First-principles data

[PW91] AlIn₂PSb₂ (P3m1): ΔE_f = -0.2 eV atom⁻¹
[PET-OMat-S (machine-learned potential)] ScRu2 (P63/mmc): ΔE_f = -0.4 eV atom⁻¹